First-principles data

Q: What does r²SCAN give for rhombohedral La$_{6}$TeO$_{12}$ (21$\bar{3}$1) [R$\bar{3}$]?
A: The surface energy is 0.82 J/m².

Task: estimate the r²SCAN result for hexagonal Co$_{24}$CsGe$_{26}$ [P6/mmm].
Answer: volume 14.9 Å³ per atom

Task: estimate the r2SCAN+rVV10 result for tetragonal MgLi$_{2}$GeSe$_{4}$ (105) [I$\bar{4}$2m].
Answer: surface energy 0.61 J/m²

Task: estimate the r²SCAN result for L12 Pt$_{3}$Mn (111) [Pm$\bar{3}$m].
Answer: surface energy 1.79 J/m²